Computed values

We ran r2SCAN on r2SCAN+rVV10 geometries on a surface Hf atom (bonded to 7 O; 1.3 Å below the adsorbate-free surface's top heavy atom) beside reacted XeF2 (split into Xe (with no bond to the surface) and 2 × F (on Hf)) on hydroxylated monoclinic HfO2(001), with 7.6 bridging OH per nm² (coverage 0.95 per nm²) (remark: other products may be lower) and found that its ground-state QTAIM charge of Hf is 2.61 e and its Bader atomic charge q(Hf) in the core-hole final state, hole charge counted is 2.75 e.
We ran HISS on chlorine substituting for oxygen in amorphous indium gallium zinc oxide (In:Ga:Zn = 10:1:1) (at an O site with original In–O bond lengths of 2.01, 2.12 and 2.14 Å) (remark: a learned potential made the glass; not checked against measurements; one site in one model; includes a lasting rearrangement of the glass) and found that its O vacancy filling energy relative to ½Cl2 (q = 0 empty, q = +1 filled, E_F at the CBM, negative if exothermic) is -1.73 eV and its O vacancy filling energy relative to ½Cl2 (q = +2 empty, q = +1 filled, E_F at the CBM, negative if exothermic) is -2.77 eV.
When substitutional P on the Zn site in MgZnSe2 (magnesium zinc selenide) (space group P-4m2, #115) (ordered alloy, chemical potentials referenced to the elemental phases) is calculated with HSE06 hybrid DFT (remark: not checked against measurements), the defect formation energy at mid-gap is 3.70 eV, the stable charge state q at midgap E_F is 1 e, the defect formation energy of the +3 charge state for E_F at the valence band edge is 1.17 eV, the defect formation energy of the +2 charge state for E_F at the valence band edge is 1.62 eV, the defect formation energy of the +1 charge state for E_F at the valence band edge is 2.23 eV and the defect formation energy of the 0 charge state for E_F at the valence band edge is 3.98 eV.
When an O atom (bonded to 3 Hf at 2.01 to 2.09 Å; 2.4 Å from the defect's centre; 3.3 Å into the monoclinic HfO2 from the interface) at an O vacancy (charge 0; 2.5 Å into the monoclinic HfO2 from the interface) in a stack of m-HfO2(001) on a-SiO2 is calculated with r2SCAN ΔSCF on HSE06 geometries (remark: atoms' shifts narrowly missed their lab check; one small model of the interface), the O 1s core-level shift relative to the mean binding energy inside the defect-free monoclinic HfO2 is -0.23 eV.
We ran ωB97X-D3(BJ) on gaseous Ti(tBu)(OMe)3⁻ (doublet, anion of: (tert-butyl)trimethoxotitanium) and found that its Hirshfeld charge on Ti is 0.46 e, its Hirshfeld charge of the tBu ligand is -0.39 e, its minimum Hirshfeld charge of any OMe ligand is -0.38 e, its maximum Hirshfeld group charge q(OMe) of an individual methoxo ligand is -0.35 e, its net Hirshfeld spin population at the Ti site is 0.89 and its Hirshfeld spin population on the CMe3 ligand is 0.03.
When the aqueous reaction NH2OH + GeH2(SiH3)2 → GeH(ONH2)(SiH3)2 + H2 (undissociated molecules at 1 mol/L in pure water, no explicit solvent) is calculated with DLPNO-CCSD(T)/CBS//B3LYP-D4 plus ωB97M-V/SMD solvation (remark: checked against only a few measurements), the reaction free energy at 25 °C is 17.7 kJ mol⁻¹.
When the breaking of the Si-N bond by HF2⁻(aq) in SiN_x modeled as the cluster Si(NH2)2(OH)-NHSiH3 (without additional explicit water molecules, etchant 1 mol L⁻¹, associative route) is calculated with B3LYP-D4/C-PCM (remark: this method missed its lab check; probably overstates the barrier, as another protonated group would leave first; with so few waters the barrier may be far off; ωB97M-V's Si-N barriers are far below those from measured etch rates), the ΔG at 25 °C from the lower to the upper of the two points defining the ωB97M-V barrier is 76.9 kJ mol⁻¹.
We ran LAK on r2SCAN geometries on an O atom (bonded to 1 In, 1 Ga and 2 Zn; 3.40 Å from the defect) at interstitial H (charge -1; as a hydroxyl; nearest metals Zn at 2.5 Å, Zn at 2.6 Å, Ga at 2.7 Å, In at 2.9 Å and Zn at 3.0 Å) in amorphous In-Ga-Zn oxide (In:Ga:Zn = 1:1:2) (remark: such values missed their lab check; a learned potential made the glass; metals trap two of the electrons, and in HSE06 such forms are almost never as stable as charge +1; includes a lasting rearrangement of the glass) and found that its ¹⁷O NMR quadrupolar coupling parameter C_Q is 1.79 MHz.
We ran HSE06 on r2SCAN geometries on an O atom (bonded to 4 In at 2.21 to 2.29 Å) in amorphous In-Zn oxide (In:Zn = 5:1) (defect-free, quenched sample 7) (remark: such values missed their lab check; a learned potential made the glass) and found that its ¹⁷O NMR quadrupolar coupling parameter C_Q is 2.72 MHz.
We ran PBEsol on r2SCAN geometries on vacancy-mediated Re diffusion in vanadium aluminum carbide (space group P6_3/mmc, #194) (on the Al sublattice, in a pair with one Al vacancy) (remark: the same calculation in r2SCAN missed its lab check; diffusion in real samples may be far faster) and found that its activation energy of diffusion with equilibrium vacancies, referenced to bulk Al is 4.39 eV.
We ran r2SCAN meta-GGA on osmium (space group P6_3/mmc, #194) (shear plane (0001), shear direction [1-100], remaining stresses zero) and found that its lowest phonon frequency at 12.2% shear strain (small-supercell wavevectors, translational modes excluded, negative if imaginary) is 2.27 THz.
When the band of the O-H stretch of weakly hydrogen-bonded OH bonded to Si (the lower in wavenumber of 2 such; one mode per cell) at the reacting site after the step La-O-H* + HfCl4 → La-O-HfCl3* + HCl (earlier: LaCp3 binds at O-H and loses Cp as CpH, then H2O replaces the grafted group's Cp with OH, releasing CpH (twice)) on α-cristobalite SiO2(101) slab bearing 4.9 single silanols (≡Si-OH) per square nanometer of surface (slab model with a cell area of 1.6 nm²) is calculated with rev-vdW-DF2 (remark: not checked against measurements; the product may have lower forms), the integrated IR absorption intensity per cell, polarised along the surface normal is 100 km/mol.